Computed values

[r2SCAN+rVV10] corundum-type Ti2O3 (R-3c), Cr substituting for Ti, 12.5% Cr: spin polarisation near the Fermi level = -1.77 %, net spin magnetization integrated over the cell = 2.033 μB, maximum spin magnetic moment on a single atom = 2.441 μB
[HSE06] CsKNiCl5 (Imm2): calculated bandgap = 1.8 eV
[r2SCAN] phi-AgIn2 (I4/mcm), Na substituting for In, 1 in 16: N(E) within ~0.4 eV of EF = 0.371 states/eV per atom
[PBEsol] Cr₂MnTeO₈ (Cmmm, #65) (remark: not the ground state; without LO-TO splitting): maximum zone-center phonon frequency (no LO-TO splitting) = 671 cm⁻¹
[HSE06] TiBa₂Se₄ (P2₁/m, #11), neutral missing barium atom (11-fold site), simulation box of 28 atoms (remark: doubtful: the moment doesn't fit the electron count, so bands are partly filled on this k-mesh): calculated largest eigenvalue gap in the neighborhood of the Fermi level = 2.340 eV, calculated gap between the highest occupied and lowest unoccupied levels = 0.000 eV, net spin magnetization integrated over the cell = 1.001 μB, maximum spin magnetic moment on a single atom = 0.296 μB
[HSE12s] (001)-oriented Zn₆Cu₅ surface (Immm, #71), d_slab = 11.3 Å: WF = 4.4 eV
[mBEEF] Rh2AsSb (P21/c): N(E) within ~0.4 eV of EF = 0.450 states/eV per atom
[HSE06+D3(BJ)] W3Mo2S10 (Cm), sheet, 1 layer: IP = 6.2 eV
[PBEsol] Fe₅Cr₃Mn₃Si₅ (R3m, #160) (remark: doubtful): isotropic Poisson ratio (VRH) = 0.306, isotropic aggregate VP = 7.133 km s⁻¹, transverse sound velocity vt of the polycrystalline aggregate = 3.771 km s⁻¹, θD^el = 567.9 K
[HSE03] trirutile VTa₂O₆ (remark: not the ground state): calculated largest eigenvalue gap in the neighborhood of the Fermi level = 1.241 eV, calculated gap between the highest occupied and lowest unoccupied levels = 1.241 eV, maximum spin magnetic moment on a single atom = 2.334 μB
[v2-sregTM] La₂Mg₆Ge₃, (10-10) film, thickness t ≈ 7 Å (ordered-cell indices): N(E) within ~0.2 eV of EF = 0.363 states/eV per atom
[HSE06] LaBaPSe (R3m, #160): bulk modulus B = 54 GPa
[r2SCAN] InAgPtSc, (110) film, about 12 Å thick, with mercury in place of the outermost silver (remark: doubtful): N(E) within ~0.2 eV of EF = 0.472 states/eV per atom
[LDA] ReLi₂I₆ (P-31m, #162) (remark: not the ground state): maximum spin magnetic moment on a single atom = 2.020 μB
[r2SCAN+SOC] MgCa₂Ba (P4/mmm, #123): ΔEf = 0.0 eV/atom
[GAM] (110)-oriented IrW surface (P4/mmm, #123), d_slab = 11.7 Å: surface energy per unit area = 3.9 J/m2